Compound, Symmetry, Theory, Remark, top zone-centre optical mode [1/cm]
Ca₂Pd₂Al, "Fdd2, orthorhombic", PET-OMat-S (machine-learned potential), without LO-TO splitting, 332